Mn7ZnN2 in P4/mmm by r2SCAN + SOC -> magnetocrystalline anisotropy K 0.15 MJ/m³, magnetocrystalline anisotropy energy 0.017 meV per magnetic atom, magnetocrystalline anisotropy field μ₀H_A 0.35 T, magnetic hardness parameter 0.39, theoretical maximum energy product 211 kJ/m³
La₂MnFe₂ in C2/m by r2SCAN + SOC -> magnetocrystalline anisotropy K 0.40 MJ/m³, magnetocrystalline anisotropy energy 0.092 meV per magnetic atom
La₂CrSbO₇ in Imma by r2SCAN + SOC -> magnetocrystalline anisotropy K 0.047 MJ/m³, magnetocrystalline anisotropy energy 0.043 meV per magnetic atom
YZrCo₂ in Amm2 by r2SCAN + SOC -> magnetocrystalline anisotropy K 0.28 MJ/m³
Sr₂MgIrO₆ in I4/m by r2SCAN + SOC -> magnetocrystalline anisotropy K 3.70 MJ/m³, magnetocrystalline anisotropy energy 2.8 meV per magnetic atom
Y₂Fe₂B₂C in C2/m by r2SCAN + SOC -> magnetocrystalline anisotropy K 0.082 MJ/m³, magnetocrystalline anisotropy energy 0.024 meV per magnetic atom
Fe₂Pd₈Bi in C2/m by r2SCAN + SOC -> magnetocrystalline anisotropy K 0.40 MJ/m³, magnetocrystalline anisotropy energy 0.21 meV per magnetic atom, magnetocrystalline anisotropy field μ₀H_A 1.8 T, magnetic hardness parameter 1.24, theoretical maximum energy product 65 kJ/m³
CaY₂Co in P4/mmm by r2SCAN + SOC -> magnetocrystalline anisotropy K -0.041 MJ/m³, magnetocrystalline anisotropy energy -0.029 meV per magnetic atom
ZnCr₂GeO₆ in R3 by r2SCAN + SOC -> magnetocrystalline anisotropy K 0.013 MJ/m³, magnetocrystalline anisotropy energy 0.0041 meV per magnetic atom
LaFe₄Zn₈ in I4/mmm by r2SCAN + SOC -> magnetocrystalline anisotropy K -0.61 MJ/m³, magnetocrystalline anisotropy energy -0.19 meV per magnetic atom
L21 Co₂TiAl by r2SCAN + SOC -> magnetocrystalline anisotropy K -0.58 MJ/m³, magnetocrystalline anisotropy energy -0.089 meV per magnetic atom
MnIr₅Al₄ in P4/mmm by r2SCAN + SOC -> magnetocrystalline anisotropy K -0.54 MJ/m³, magnetocrystalline anisotropy energy -0.46 meV per magnetic atom